Simulation summary

Cd2ZnSeTe2 [P3m1], -1.6% biaxial strain in the (10-10) plane | DFT (PBEsol) | average volume per atom 29.6 A^3/atom
TiW [Cmmm] | MACE-MPA-0 (machine-learned potential) | energy relative to the P4/mmm phase -192.5 meV atom⁻¹